DFT results

r2SCAN+D3(BJ)-ATM+SOC gives an Au<sub>Pd</sub> center in Zr<sub>2</sub>PdAl<sub>3</sub> [P6<sub>3</sub>/mmc, No. 194] (on 1 of 6 sublattice sites) a substitution energy of 0.20 eV.
HSE06 gives Sb substituting for S in NbMo3SSe7 [P3m1] (1 in 4) (remark: doubtful: it includes the strain energy of another functional's geometry) a substitution energy of 2.22 eV.
r2SCAN-L gives Bi substituting for Nb (site 2 of 2) in Nb2TiSiC4 [P3m1] (1 in 8) (remark: doubtful: it includes the strain energy of another functional's geometry) a substitution energy of 3.84 eV.
HSE06 predicts that a Pd<sub>Pt</sub> center in YbPtBi [F-43m, No. 216] (on 1 of 16 sublattice sites) (remark: doubtful: it includes the strain energy of another functional's geometry) has a substitution energy of 0.07 eV.